Calculated properties

Crystal & Case & Functional & Remark & Principal ²⁷Al hyperfine coupling of smallest magnitude [MHz] & Intermediate-magnitude principal value of the ²⁷Al hyperfine tensor [MHz] & Largest-magnitude principal value of the ²⁷Al hyperfine tensor [MHz] \\
\hline
aluminium nitride (AlN) & vacancy–Ge defect pair (VAl–GeAl), charge -1, spin 1/2, about Cs symmetry, nucleus: Al with 4 N at 1.87 to 1.91 Å, 1.87 Å from the atom with the most spin & hybrid DFT (HSE06) & the isotropic part lacks core polarization & -26.8 & -29.6 & -30.1 \\